Computed values

| compound | symmetry | functional | current spin polarization [%] |
|---|---|---|---|
| K3Pd2O4 | Cmcm | r2SCAN meta-GGA | -100 |
| Rb4CrNp3S8 | R-3m | r²SCAN+rVV10 | 100 |